DFT results

Formula  Space group  System  Method  Remark  Theoretical gap between filled and empty levels [eV]
Ge1 Si2 Sn1  P-4m2  Bi-for-Ge substitution, biaxial ε_∥ = +2.4% on (001), doping level 1/8  DFT (LDA)  -  0.000
Al1 As3 Ga2  P3m1  Fe-for-Ga substitution (site 3 of 4), 1 out of 12  MS2  doubtful: the result may owe much to the strain of another method's geometry  0.031